Calculations on Cu1 Fe2 Zr3(101) (space group P4/mmm) (8.9 Å film) with DFT-r2SCAN yield a work function of 3.69 eV.
With DFT-PBEsol, we obtain for S1 Sb2 Sc3(11-20) (space group P-3m1) (3.9 Å film) a work function of 3.87 eV.
With DFT-PBEsol, we obtain for Ru3 Ta5(110) (space group P4/mmm) (11.2 Å film) a work function of 4.53 eV.
With DFT-HSE06, we obtain for the (001) surface of BaCuGa2 (space group Cmcm) (10.6 Å film) a work function of 2.94 eV.
With DFT-PBEsol, we obtain for the (110) surface of TaNbSi (space group Fmmm) (8.8 Å film) a work function of 4.02 eV.
Calculations on C14 MgIr2(10-10) (4.5 Å film) with DFT-r2SCAN yield a work function of 4.25 eV.
With DFT-r2SCAN, we obtain for the (110) surface of ScNi2Ga (space group Fm-3m) (4.2 Å film) a work function of 3.49 eV.
With DFT-HSE06, we obtain for Cu1 In1 Sn1(100) (space group P4/nmm) (11.2 Å film) a work function of 4.30 eV.
With DFT-PBEsol, we obtain for Al3 Nb5(101) (space group I4/mcm) (9.1 Å film) a work function of 4.23 eV.
With WC, we obtain for Ir1 Ru3(100) (space group Pmmn) (6.4 Å film) a work function of 5.30 eV.
Calculations on Mg1 Pd2 Zr1(110) (space group Fm-3m) (6.9 Å film) with mBEEF yield a work function of 4.08 eV.
Calculations on Sn1 Zr2(001) (space group Pnma) (4.6 Å film) with DFT-PBEsol yield a work function of 4.28 eV.
Calculations on Ag1 Cu2(110) (space group I4/mmm) (9.6 Å film) with DFT-HSE06 yield a work function of 4.14 eV.
With DFT-PBEsol, we obtain for a (100)-cut slab of Fe1 Ni8 Pt2 (about 12 Å thick (on the ordered crystal's own axes), with Co for the outermost Pt) a work function of 4.50 eV.
Calculations on Fe substituting for vanadium in a sheet of Pd1 Te4 V1 (1 in 6) with DFT-r2SCAN (remark: doubtful) yield a work function of 4.76 eV.
With rSCAN, we obtain for C8 Cs1(10-10) (space group P6/mmm) (8.6 Å film) a work function of 2.98 eV.
With r²SCAN+SOC, we obtain for the (110) surface of Au2Al (space group Fm-3m) (8.5 Å film) (remark: doubtful) a work function of 4.73 eV.
Calculations on the (10-10) surface of Ni2Cu7 (space group P-31m) (3.7 Å film) with DFT-r2SCAN yield a work function of 4.39 eV.
With DFT-r2SCAN, we obtain for I6 Mn1 Rb2(111) (space group Fm-3m) (12.8 Å film) (remark: doubtful) a work function of 5.70 eV.
With DFT-r2SCAN, we obtain for Fe5 Pd2 Pt5(100) (space group C2/m) (12.1 Å film) a work function of 4.67 eV.
With r²SCAN+rVV10, we obtain for As substituting for S (site 2 of 3) in a sheet of ordered W0.5Mo0.5S1.5Se0.5 (8.33% As) (remark: doubtful) a work function of 5.66 eV.
Calculations on a (100)-cut slab of P3 Tc2 (about 10 Å thick, with As for the outermost P) with SCAN+rVV10 yield a work function of 5.01 eV.
Calculations on O1 V1(100) (space group P4/nmm) (7.0 Å film) with DFT-PBEsol yield a work function of 3.72 eV.
With DFT-PBEsol, we obtain for a (100)-cut slab of Cr1 P2 (about 7 Å thick, with W for the outermost Cr) a work function of 4.62 eV.